Simulation summary

A surface O atom (bonded to 2 Si, and to Ru of the adsorbate; 1.8 Å below the adsorbate-free surface's top heavy atom) beside intact adsorbed RuO4 on dried amorphous SiO2 surface with strained, exposed Si and a free OH density of 1.4 nm⁻² (at a coverage of 0.69/nm²) was studied in r2SCAN ΔSCF on r2SCAN+rVV10 geometries (remark: its lab check passed, but had no case like this; one small patch, and a learned potential made the glass; the surface is metastable, as it has a lower form), where its O 1s XPS binding energy referred to the vacuum level of the surface before adsorption and calibrated to a single measured peak equals 537.45 eV, its O 1s CLS relative to the substrate component equals -0.72 eV, its ΔBE_initial(O 1s) vs. substrate peak equals 0.26 eV and its ΔBE_final(O 1s) vs. substrate peak equals -0.98 eV.